First-principles data

- Nb2W4C3N3 in P3m1: PBEsol elastic stiffness constant C33 826.3 GPa, elastic stiffness constant C44 210.8 GPa, νH 0.246, vL (polycrystal) 7.124 km/s, polycrystalline shear wave velocity 4.134 km/s, Debye temperature derived from elastic moduli 624.9 K
- Ag2 S2 Sr1 in #139: PBEsol+D3 elastic stiffness constant C33 142.3 GPa, elastic stiffness constant C44 15.47 GPa, νH 0.340, vL (polycrystal) 4.377 km/s, polycrystalline shear wave velocity 2.156 km/s, Debye temperature derived from elastic moduli 265.8 K
- Au1 Cu6 Sn1 in #187: PBEsol elastic stiffness constant C33 233.6 GPa, elastic stiffness constant C44 34.84 GPa, νH 0.382, vL (polycrystal) 4.295 km/s, polycrystalline shear wave velocity 1.874 km/s, Debye temperature derived from elastic moduli 266.2 K
- Cs2K2ZnBi2 in R-3m: N12 elastic stiffness constant C33 27.52 GPa, elastic stiffness constant C44 3.20 GPa, νH 0.268, vL (polycrystal) 2.011 km/s, polycrystalline shear wave velocity 1.133 km/s, Debye temperature derived from elastic moduli 101.5 K
- langasite-type Ca3Al3Si2NbO14: PBEsol elastic stiffness constant C33 236.3 GPa, elastic stiffness constant C44 44.95 GPa, νH 0.322, vL (polycrystal) 6.914 km/s, polycrystalline shear wave velocity 3.544 km/s, Debye temperature derived from elastic moduli 519.3 K
- ordered Ga0.6Al0.4As0.4Sb0.6 in #119: PBEsol elastic stiffness constant C33 88.24 GPa, elastic stiffness constant C44 41.74 GPa, νH 0.260, empirically predicted hardness HV 5.039 GPa, vL (polycrystal) 4.578 km/s, polycrystalline shear wave velocity 2.609 km/s
- Ga2 In5 N7 in #160: r²SCAN elastic stiffness constant C33 298.3 GPa, elastic stiffness constant C44 52.36 GPa, νH 0.317, empirically predicted hardness HV 9.427 GPa, vL (polycrystal) 5.906 km/s, polycrystalline shear wave velocity 3.054 km/s
- In2 La4 O1 in #139: PBEsol elastic stiffness constant C33 67.13 GPa, elastic stiffness constant C44 7.53 GPa, νH 0.360, vL (polycrystal) 3.484 km/s, polycrystalline shear wave velocity 1.631 km/s, Debye temperature derived from elastic moduli 178.5 K
- O1 Ti2 Zr2 in #123, at the lattice parameters of Hf2Zr2O: BEEF-vdW elastic stiffness constant C33 94.98 GPa, elastic stiffness constant C44 64.18 GPa, νH 0.250, vL (polycrystal) 5.414 km/s, polycrystalline shear wave velocity 3.124 km/s, Debye temperature derived from elastic moduli 389.1 K
- Ag1 C2 Cs1 in #131: PBEsol elastic stiffness constant C33 13.10 GPa, elastic stiffness constant C44 2.07 GPa, νH 0.306
- O5 Sr2 Ti2 in #123: PBEsol elastic stiffness constant C33 170.7 GPa, elastic stiffness constant C44 67.95 GPa, νH 0.262, vL (polycrystal) 7.024 km/s, polycrystalline shear wave velocity 3.990 km/s, Debye temperature derived from elastic moduli 565.0 K
- Al3 Ni1 Ti2 in #166: PBEsol elastic stiffness constant C33 271.6 GPa, elastic stiffness constant C44 93.14 GPa, νH 0.214, vL (polycrystal) 7.707 km/s, polycrystalline shear wave velocity 4.647 km/s, Debye temperature derived from elastic moduli 626.5 K